{"compound": "KNaZn3O4", "space_group": "Cm", "system": "(001)-plane biaxial strain: +2.25%, cell clamped out of plane", "method": "r²SCAN", "mean nearest-neighbor separation [angstrom]": 2.075, "d_min(Zn–first shell) [angstrom]": 1.924, "first-shell Zn bond distance (max.) [angstrom]": 2.048}
{"compound": "WS2 (tungsten(IV) sulfide)", "system": "2D form, both in-plane lattice constants changed by -1%", "method": "r²SCAN", "mean nearest-neighbor separation [angstrom]": 2.403, "thickness d from the bottommost to the topmost atom [angstrom]": 3.141, "d_min(S–first shell) [angstrom]": 2.403, "first-shell S bond distance (max.) [angstrom]": 2.403}
{"compound": "LaTaN2O", "space_group": "Fmmm", "system": "uniaxially strained by +3% along [100], zero transverse strain", "method": "r²SCAN", "mean nearest-neighbor separation [angstrom]": 2.168, "d_min(O–first shell) [angstrom]": 2.092, "first-shell O bond distance (max.) [angstrom]": 2.092}
{"compound": "CdGa4Sb4Se", "space_group": "R3m", "system": "(0001)-plane biaxial strain: +1.6%, cell clamped out of plane", "method": "HSE", "mean nearest-neighbor separation [angstrom]": 2.643, "d_min(Ga–first shell) [angstrom]": 2.459, "first-shell Ga bond distance (max.) [angstrom]": 2.687}
{"compound": "Ta3W2CN4", "space_group": "P3m1", "system": "lattice parameters set to Ta3Zr2CN4 values", "method": "r²SCAN", "mean nearest-neighbor separation [angstrom]": 2.249, "average distance from the W site to its 6 nearest neighbors [angstrom]": 2.243}
{"compound": "FeNiSe", "space_group": "P-3m1", "system": "lattice parameters set to FeNiTe values", "method": "rev-vdW-DF2", "mean nearest-neighbor separation [angstrom]": 2.441, "average distance from the Se site to its 7 nearest neighbors [angstrom]": 2.618}
{"compound": "V2CoGa", "space_group": "Immm", "system": "shear strain of +1.12% between the [001] and [010] directions", "method": "r²SCAN", "mean nearest-neighbor separation [angstrom]": 2.474, "d_min(Ga–first shell) [angstrom]": 2.472, "first-shell Ga bond distance (max.) [angstrom]": 3.004}
{"compound": "WCoGe", "space_group": "Pnma", "system": "lattice parameters set to VCoGe values", "method": "r²SCAN", "mean nearest-neighbor separation [angstrom]": 2.359, "average distance from the W site to its 11 nearest neighbors [angstrom]": 2.697}
{"compound": "Lu3O8", "space_group": "P-62m", "system": "lattice parameters set to U3O8 values", "method": "GGA-PBEsol", "mean nearest-neighbor separation [angstrom]": 2.153, "average distance from the Lu site to its 6 nearest neighbors [angstrom]": 2.167}
{"compound": "2H-niobium(IV) selenide", "method": "r2SCAN+D3(BJ)", "mean nearest-neighbor separation [angstrom]": 2.597, "shortest Nb nearest-neighbor distance [angstrom]": 2.597}
{"compound": "Ni9BiSb2O3", "space_group": "P-3m1", "system": "shear strain of +2.4% between the [0001] and [1-100] directions", "method": "r²SCAN", "mean nearest-neighbor separation [angstrom]": 2.138, "d_min(Sb–first shell) [angstrom]": 2.743, "first-shell Sb bond distance (max.) [angstrom]": 2.833}
{"compound": "Nb4MoSi3C8", "space_group": "P3m1", "system": "+1.6% biaxial strain in the (0001) plane, other dimensions held", "method": "r²SCAN", "mean nearest-neighbor separation [angstrom]": 1.999, "d_min(Si–first shell) [angstrom]": 1.925, "first-shell Si bond distance (max.) [angstrom]": 1.977}
{"compound": "CrWN2", "space_group": "Cm", "system": "(001)-plane biaxial strain: -2.25%, cell clamped out of plane", "method": "GGA-PBEsol", "mean nearest-neighbor separation [angstrom]": 2.061, "d_min(N–first shell) [angstrom]": 2.047, "first-shell N bond distance (max.) [angstrom]": 2.105}
{"compound": "V2CrFe", "space_group": "Fm-3m", "system": "lattice parameters set to V2MoFe values", "method": "r²SCAN", "remark": "doubtful", "mean nearest-neighbor separation [angstrom]": 2.556, "average distance from the Cr site to its 8 nearest neighbors [angstrom]": 2.556}
{"compound": "HgMg2S3", "space_group": "P3m1", "system": "on the lattice of PbMg2S3", "method": "HSE", "mean nearest-neighbor separation [angstrom]": 2.551, "average distance from the Hg site to its 4 nearest neighbors [angstrom]": 2.631}
{"compound": "HfTi7N8O4", "space_group": "Imm2", "system": "lattice parameters set to HfZr7N8O4 values", "method": "HSE", "mean nearest-neighbor separation [angstrom]": 1.925, "average distance from the Ti site to its 5 nearest neighbors [angstrom]": 2.110}
{"compound": "ZrHg2Sb", "space_group": "I-4m2", "system": "-2.4% biaxial strain in the (001) plane, other dimensions held", "method": "r²SCAN", "mean nearest-neighbor separation [angstrom]": 2.972, "d_min(Sb–first shell) [angstrom]": 2.972, "first-shell Sb bond distance (max.) [angstrom]": 3.204}
{"compound": "Pt7NiGe4", "space_group": "C2/m", "system": "lattice parameters set to Co7NiGe4 values", "method": "GGA-PBEsol", "mean nearest-neighbor separation [angstrom]": 2.349, "Pt-site bond distance averaged over the first neighbor shell [angstrom]": 2.575}
{"compound": "Ga2S2Te", "space_group": "I41md", "system": "[100] axis strained uniaxially by +1%", "method": "HSE", "remark": "doubtful: the cell may not be fully relaxed", "mean nearest-neighbor separation [angstrom]": 2.351, "d_min(Ga–first shell) [angstrom]": 2.298, "first-shell Ga bond distance (max.) [angstrom]": 2.566, "mean strain normal to the load axis [%]": -0.068}
{"compound": "MnZrO3", "space_group": "R3c", "system": "+1.5% biaxial strain in the (0001) plane, other dimensions held", "method": "r²SCAN", "mean nearest-neighbor separation [angstrom]": 2.081, "d_min(Mn–first shell) [angstrom]": 2.137, "first-shell Mn bond distance (max.) [angstrom]": 2.356}
{"compound": "VTaCoSi2", "space_group": "I-4m2", "system": "on the lattice of ZrTaCoSi2", "method": "GGA-PBEsol", "mean nearest-neighbor separation [angstrom]": 2.474, "average distance from the V site to its 8 nearest neighbors [angstrom]": 2.895}
{"compound": "D022 TaPd3", "system": "(110)-plane biaxial strain: +1%, cell clamped out of plane", "method": "r²SCAN", "mean nearest-neighbor separation [angstrom]": 2.759, "d_min(Pd–first shell) [angstrom]": 2.759, "first-shell Pd bond distance (max.) [angstrom]": 2.818}
{"compound": "ZnPbSeTe", "space_group": "P3m1", "system": "lattice parameters set to ZnHgSeTe values", "method": "r²SCAN", "mean nearest-neighbor separation [angstrom]": 2.560, "average distance from the Pb site to its 4 nearest neighbors [angstrom]": 2.872}
{"compound": "CaIrPb2", "space_group": "Cmcm", "system": "(001)-plane biaxial strain: +2%, cell clamped out of plane", "method": "r²SCAN", "mean nearest-neighbor separation [angstrom]": 2.938, "d_min(Ir–first shell) [angstrom]": 2.864, "first-shell Ir bond distance (max.) [angstrom]": 3.341}
{"compound": "BiTiO3", "space_group": "P63/mmc", "system": "lattice parameters set to GdTiO3 values", "method": "GGA-PBEsol", "mean nearest-neighbor separation [angstrom]": 2.005, "average distance from the Bi site to its 6 nearest neighbors [angstrom]": 2.307}
{"compound": "Cs3RbRhO4", "space_group": "Cm", "system": "+5.4% shear strain between [010] and [100]", "method": "r²SCAN", "mean nearest-neighbor separation [angstrom]": 2.353, "d_min(Rh–first shell) [angstrom]": 1.914, "first-shell Rh bond distance (max.) [angstrom]": 1.923}
{"compound": "Tl2ZnF4", "space_group": "I4/mmm", "system": "(001)-plane biaxial strain: +2%, cell clamped out of plane", "method": "HSE", "mean nearest-neighbor separation [angstrom]": 2.296, "d_min(Tl–first shell) [angstrom]": 2.943, "first-shell Tl bond distance (max.) [angstrom]": 3.076}
{"compound": "MgZrAu", "space_group": "P-62m", "system": "lattice parameters set to MgZrPd values", "method": "GGA-PBEsol", "mean nearest-neighbor separation [angstrom]": 2.738, "Au-site bond distance averaged over the first neighbor shell [angstrom]": 2.781}
{"compound": "Ba2SrAl2SnO9", "space_group": "P-3m1", "system": "(0001)-plane biaxial strain: +2.25%, cell clamped out of plane", "method": "r²SCAN", "mean nearest-neighbor separation [angstrom]": 2.134, "d_min(O–first shell) [angstrom]": 1.953, "first-shell O bond distance (max.) [angstrom]": 2.091}
{"compound": "CsGeO6Cl", "space_group": "P312", "system": "uniaxially strained by +1.6% along [11-20], zero transverse strain", "method": "HSE", "mean nearest-neighbor separation [angstrom]": 1.842, "d_min(Cs–first shell) [angstrom]": 3.021, "first-shell Cs bond distance (max.) [angstrom]": 3.041}
{"compound": "SnS2 (stannic sulfide)", "space_group": "Fd-3m", "system": "shear strain of +2.4% between the [001] and [110] directions", "method": "HSE", "mean nearest-neighbor separation [angstrom]": 2.561, "d_min(S–first shell) [angstrom]": 2.555, "first-shell S bond distance (max.) [angstrom]": 2.576}
{"compound": "Sc4TeSe5", "space_group": "C2", "system": "uniaxially strained by +3.6% along [100], zero transverse strain", "method": "HSE", "mean nearest-neighbor separation [angstrom]": 2.720, "d_min(Te–first shell) [angstrom]": 2.890, "first-shell Te bond distance (max.) [angstrom]": 2.904}